We ran r2SCAN+rVV10 with HSE06 band edges on the antifluorite Li2O (111)/rhombohedral Cs2O (0001) heterojunction and found that its valence offset (film less substrate) is -2.53 eV and its conduction offset (film less substrate) is 1.87 eV.

When P63mc CdS(10-10) on P63/mmc MnTe(10-10) is calculated with r2SCAN+rVV10 with HSE06 band edges, the valence offset (film less substrate) is -1.78 eV and the conduction offset (film less substrate) is -0.658 eV.